{"compound": "SiO2 on the polar faces of 4H-SiC", "system": "Si atom (bonded to 3 C at 1.87 to 1.98 Å; 1.9 Å from the defect's centre; 3.1 Å into the 4H-SiC from the interface at the Si face (0001) of 4H-SiC) at a C vacancy (charge 0; 1.3 Å into the 4H-SiC from the interface at the Si face (0001) of 4H-SiC) in a stack", "method": "HSE06 ΔSCF", "remark": "atoms' shifts narrowly missed their lab check; one small model of the interface; atoms move off their sites; the frozen core made Si's shifts 12% too large in test molecules", "Si 2p binding energy shift with respect to the average in the interior of defect-free 4H-SiC [eV]": -0.51}